Mn at the Σ13 (510)[001] symmetric tilt grain boundary in fcc Cu, substituting for Cu, 3.07 solute atoms per nm² by r2SCAN + Landauer transport (remark: this method missed its lab check on pure metals' clean boundaries; what a magnetic solute adds depends strongly on the functional; may not be converged) => spin-up specific resistance 0.236 fΩ m², spin-down RA product 0.364 fΩ m²
Co segregated to the Σ11 (113)[1-10] symmetric tilt GB in face-centred cubic Ir, substitutional at Ir site, 8.16 solute atoms/nm² by PBEsol + Landauer transport (remark: the same calculation in r2SCAN missed its lab check on pure metals' clean boundaries; what a magnetic solute adds depends strongly on the functional; may not be converged) => spin-up specific resistance 0.874 fΩ m², spin-down RA product 0.754 fΩ m²
Ni segregated to the Σ11 (113)[1-10] symmetric tilt GB in face-centred cubic Rh, substitutional at Rh site, 2.78 solute atoms/nm² by LDA + Landauer transport (remark: the same calculation in r2SCAN missed its lab check on pure metals' clean boundaries; what a magnetic solute adds depends strongly on the functional; the functionals differ on the solute's moment; may not be converged; its magnetic state is unsure) => spin-up specific resistance 0.472 fΩ m², spin-down RA product 0.472 fΩ m²
bcc W(110) / L10 TiAl(101) junction, from bottom to top, 12:6 cell coincidence, strain no more than 2.4%, close-packed rows aligned by LDA + Landauer transport (remark: the same calculation in r2SCAN missed its lab check on sharp joins of pure metals; an idealized interface; its magnetic state is unsure) => spin-up specific resistance 3.15 fΩ m², spin-down RA product 3.15 fΩ m²
Σ5 (430)/(100)[001] asymmetric tilt grain boundary in fluorite CoSi2 by LDA + Landauer transport (remark: the same calculation in r2SCAN missed its lab check on pure metals' clean boundaries; its magnetic state is unsure) => spin-up specific resistance 4.95 fΩ m², spin-down RA product 4.95 fΩ m²
substitutional Mn on Al sites at the θ-CuAl2 (101)[010] symmetric tilt boundary, solute coverage 4.34 atoms/nm² by r2SCAN + Landauer transport (remark: this method missed its lab check on pure metals' clean boundaries; a lower structure of the clean boundary exists; what a magnetic solute adds depends strongly on the functional; may not be converged) => spin-up specific resistance 1.66 fΩ m², spin-down RA product 2.14 fΩ m²
Co replacing Si at a (110) twin boundary in NiSi (MnP-type), solute coverage 1.47 atoms/nm² by LDA + Landauer transport (remark: the same calculation in r2SCAN missed its lab check on pure metals' clean boundaries; the functionals differ widely on the added resistance; what a magnetic solute adds depends strongly on the functional; may not be converged) => spin-up specific resistance 2.54 fΩ m², spin-down RA product 3.15 fΩ m²
fcc Ir(111) / L10 TiAl(101) junction, from bottom to top, 4:2 cell coincidence, strain no more than 2.5%, close-packed rows aligned by PBEsol + Landauer transport (remark: the same calculation in r2SCAN missed its lab check on sharp joins of pure metals; an idealized interface; its magnetic state is unsure) => spin-up specific resistance 2.25 fΩ m², spin-down RA product 2.25 fΩ m²
Mn at the coherent Σ3 (112)[1-10] twin STGB of Mo (bcc), substitutional at Mo site, 1.37 solute atoms/nm² by PBEsol + Landauer transport (remark: the same calculation in r2SCAN missed its lab check on pure metals' clean boundaries; the functionals differ widely on the added resistance; what a magnetic solute adds depends strongly on the functional; the functionals differ on the solute's moment; may not be converged) => spin-up specific resistance 1.39 fΩ m², spin-down RA product 1.32 fΩ m²
bcc Mo(110) / about 7 Å of melt-quenched MoO2 / bcc W(110) junction, the lowest in energy of 3 small samples, listed from the bottom up, strained by up to 0.3%, close-packed rows parallel by r2SCAN + Landauer transport (remark: this method missed its lab check on sharp joins of pure metals; a learned potential made the glass; the film has reacted with the leads) => spin-up specific resistance 28.0 fΩ m², spin-down RA product 20.2 fΩ m²
Co-decorated Σ7 (21-30)[0001] STGB of HCP Ru, substitutional at Ru site, 3.28 solute atoms/nm² by PBEsol + Landauer transport (remark: the same calculation in r2SCAN missed its lab check on pure metals' clean boundaries; what a magnetic solute adds depends strongly on the functional; the functionals differ on the solute's moment; may not be converged) => spin-up specific resistance 1.11 fΩ m², spin-down RA product 1.27 fΩ m²
L12 Al3Sc Σ5 (310)[001] STGB containing Mn substituted for Al, solute coverage 1.89 atoms/nm² by r2SCAN + Landauer transport (remark: this method missed its lab check on pure metals' clean boundaries; the functionals differ widely on the added resistance; what a magnetic solute adds depends strongly on the functional; may not be converged) => spin-up specific resistance 3.98 fΩ m², spin-down RA product 3.97 fΩ m²